CsCu3SSe [P3m1] by r²SCAN+SOC => CBM effective mass 0.57 m_e
Ti2Rh4Ni2B [I4/mmm] by DFT-HSE06 => V/N 12.5 Å³ per atom